First-principles data

We ran DFT-r2SCAN on Fe4AlSi3 in No. 146 and found that its Ep,mid/Ep,max of the three principal plasma energies is 1, its fraction of incident solar radiation absorbed by a flat surface is 51 %, its T_vis (daylight, 10 nm thick film) is 25 %, its plasmonic quality factor −ε1/ε2 at 633 nm is 0.00, its 633 nm reflectivity is 45 % and its ΔR between polarizations at 633 nm is 3 points.

We ran HSE06+D3 on Ga2BiSb in No. 122 and found that its calculated VBM–CBM gap is 0.00 eV.

When Zn3Al2Te6 in No. 5 is calculated with DFT-r2SCAN, the formation enthalpy is -0.56 eV atom⁻¹.

We ran r²SCAN+U on HfVO4 in No. 13 (temperature: 300) (remark: without scattering by spins) and found that its phonon thermal conductivity κph in the direction where it is highest, from the Boltzmann equation with r2SCAN+U at 300 K is 9.68 W/m-K, its average lattice thermal conductivity of the isotopically pure crystal at 300 K (BTE, r2SCAN+U) is 8.29 W/m-K, its a-axis lattice thermal conductivity κ_lat at 300 K (r2SCAN+U, phonon BTE) is 9.53 W/m-K, its b-axis κL at 300 K from the phonon BTE with r2SCAN+U is 6.02 W/m-K and its κL along c at 300 K (r2SCAN+U, phonon BTE) is 9.21 W/m-K.